DFT results

Q: What does DFT-HSE06 give for LiThNSe in R-3m (+6.75% shear strain between [11-20] and [1-100])?
A: The lowest optical-branch frequency at the BZ center (negative for an imaginary mode) is 83.65 cm⁻¹.

Task: estimate the DFT-r2SCAN result for monoclinic NiP2.
Answer: lowest optical-branch frequency at the BZ center (negative for an imaginary mode) 121.1 cm⁻¹, lattice thermal conductivity (κxx + κyy + κzz)/3 at 300 K 45.12 W m-1 K-1 and average κL at 300 K (isotopically pure) 47.39 W m-1 K-1

Q: What does DFT-r2SCAN give for Al1 In4 P1 Sb4 in R3m?
A: The lowest optical-branch frequency at the BZ center (negative for an imaginary mode) is 27.63 cm⁻¹.

Q: What does DFT-PBEsol give for Cs1 K1 Nb2 O6 in R3m?
A: The lowest optical-branch frequency at the BZ center (negative for an imaginary mode) is 139.9 cm⁻¹, the average high-frequency dielectric constant is 5.234, the polarization-averaged long-wavelength refractive index is 2.288 and the birefringence n∥ − n⊥ relative to the optic axis is -0.148.

Task: estimate the GAM result for Ag4NiAu in P4/mmm (on the lattice of Rh4NiAu).
Answer: lowest optical-branch frequency at the BZ center (negative for an imaginary mode) 45.30 cm⁻¹

Task: estimate the r²SCAN+D4 result for Ag1 F5 Ga1 Rb1 in Pmmm (lattice parameters set to RbKGaF5 values).
Answer: lowest optical-branch frequency at the BZ center (negative for an imaginary mode) -48.26 cm⁻¹, average high-frequency dielectric constant 2.131 and polarization-averaged long-wavelength refractive index 1.460

Task: estimate the DFT-r2SCAN result for Ba2 O6 Sb1 Sc1 in Fm-3m (+2.25% (001) biaxial strain, out-of-plane dimension fixed).
Answer: lowest optical-branch frequency at the BZ center (negative for an imaginary mode) 106.4 cm⁻¹, average high-frequency dielectric constant 4.221, polarization-averaged long-wavelength refractive index 2.055 and birefringence n∥ − n⊥ relative to the optic axis 0.005

Q: What does DFT-HSE06 give for Ba2 Cr1 O6 Sb1 in Fm-3m (+1.5% isotropic strain within the (111) plane) (remark: doubtful: two programs disagree under PBEsol)?
A: The lowest optical-branch frequency at the BZ center (negative for an imaginary mode) is 121.7 cm⁻¹.